Computed values

Formula  Symmetry  Functional  Theoretical band gap Eg [eV]
BaSrAuSb  P4/nmm  r2SCANh  1.18